crystal & symmetry & functional & static index of refraction (electronic only) & ion-clamped dielectric constant & refractive index n (λ = 589 nm) & birefringence Δn at long wavelengths & Δn at 589 nm & direct absorption edge (α = 1 μm⁻¹) [eV] \\
\hline
rhombohedral Ac₂SiI₂ & R-3m, no. 166 & r2SCAN+rVV10 shifted to the HSE06 gap & 3.14 & 9.84 & 2.32 & 0.661 & 0.971 & 0.83 \\